Computed values

With r2SCAN meta-GGA, we obtain for a neutral Ta antisite on the Ti site in TiTaB3 (Cmcm) (50 atoms per supercell) a DOS within ~0.4 eV of EF of 0.189 states/eV per atom.
With HSE06 hybrid DFT, we obtain for a Te substitutional on S (site 1 of 2) in Sc8As3SeS4 (R-3m) (substituted fraction x = 1/8) a DOS within ~0.4 eV of EF of 0.356 states/eV per atom.